* BaCu3O12Rh4 (#204): r2SCAN+U site moments (Cu) 0.65 μB, site moments (Rh) 0.48 μB, site moments (O) 0.22 μB
* TiMnIr2 (Fm-3m): r2SCAN site moments (Ti) 0.13 μB, site moments (Mn) 3.94 μB, site moments (Ir) 0.39 μB
* Br3ClMnRb2 (#40): r2SCAN+U+rVV10 site moments (Mn) 4.34 μB, site moments (Cl) 0.03 μB
* BCo2FeHf (#123): r2SCAN site moments (Hf) -0.19 μB, site moments (Fe) 1.09 μB, site moments (Co) 0.43 μB, site moments (B) -0.06 μB
* double perovskite CrFeLa2O6 (#14): r2SCAN+U site moments (Fe) 3.97 μB, site moments (Cr) -2.31 μB
* EuO2S2SrZn2 (#156): r2SCAN site moments (Eu) 6.62 μB
* FeSnIrO6 (P-31c): r2SCAN+U site moments (Fe) 4.03 μB, site moments (Ir) -0.72 μB, site moments (O) -0.05 μB
* FeS8Ta4 (#194): r2SCAN site moments (Fe) 3.22 μB